Q: What does r2SCAN0 give for Mg3HgTe4 (P-43m, No. 215)?
A: The volume is 33.7 Å³ per atom.

Q: What does DFT-HSE06 give for AgMg2InSe4 (Cm)?
A: The lattice contribution to the a-axis thermal conductivity at room temperature (HSE06 + BTE) is 1.44 W m-1 K-1, the b-axis lattice thermal conductivity at room temperature (HSE06, phonon BTE) is 2.16 W m-1 K-1, the c-axis lattice thermal conductivity at room temperature from the Boltzmann transport equation with HSE06 is 1.62 W m-1 K-1, the thermal-conductivity-weighted median phonon mean free path at room temperature from HSE06 BTE calculations is 15.7 nm, the directionally averaged lattice thermal conductivity κL of the isotopically pure crystal at room temperature from the HSE06 phonon BTE is 1.76 W m-1 K-1 and the proportion of heat-carrying phonon scattering due to 4-phonon interactions at room temperature (Peierls-Boltzmann equation, HSE06 hybrid functional) is 26.0 %.

Q: What does r2SCAN+U, with HSE06's ε∞ give for CaHoV2O6 (Pc, No. 7)?
A: The total (electronic + ionic) dielectric constant is 26.2.

Task: estimate the r2SCAN+rVV10 result for Sr8Sb4OF2 (I4/mmm).
Answer: volume 31.9 Å³ per atom

Q: What does Boltzmann equation in the hybrid HSE06 give for Gd2ZrO5 (Cmcm) (temperature: 300)?
A: The mean ratio of phonon linewidth to phonon frequency at room temperature from the Boltzmann equation with HSE06 force constants is 2.02 % and the relative weight of the Wigner coherence term in κ_lat at room temperature (BTE with the HSE06 hybrid functional) is 3.52 %.

Task: estimate the DFT-HSE06 result for ThP2S6 (P42/m).
Answer: calculated minimum direct energy gap 3.65 eV

Experimentally, WO3 (P21/c) has a formation enthalpy of -843.4 kJ/mol, or -2.185 eV/atom.
Task: estimate the DFT-r2SCAN result for WO3 (P4/nmm).
Answer: formation energy per atom -2.28 eV/atom

Task: estimate the r2SCANh result for Sr3CdO4 (Pm-3m, No. 221).
Answer: high-frequency dielectric constant 4.13, frequency of the softest optical mode at the Brillouin-zone center -76 cm^-1 and frequency of the highest optical mode at the Γ point (LO–TO splitting included) 471 cm^-1

Task: estimate the DFT-r2SCAN result for LiGe2N3 (Cmc21, No. 36).
Answer: lattice contribution to the thermal conductivity at room temperature, maximized over direction (Boltzmann equation, r2SCAN functional) 61.88 W m-1 K-1

Task: estimate the DFT-r2SCAN result for Ba4HfO6 (R-3c, No. 167).
Answer: lattice contribution to the thermal conductivity at room temperature, maximized over direction (Boltzmann equation, r2SCAN functional) 2.97 W m-1 K-1

Task: estimate the DFT-r2SCAN result for SrSn3S4 (R-3m, No. 166).
Answer: calculated Eg 0.41 eV

Q: What does r2SCAN+U+rVV10 give for MgMnCl4 (R-3m) (remark: the magnetic order is undecided)?
A: The maximum local magnetic moment is 4.49 μB, the magnetic polarization J is 0.43 T and the energy of the lowest non-ferromagnetic order relative to the ferromagnetic state is 0.0 meV per magnetic atom.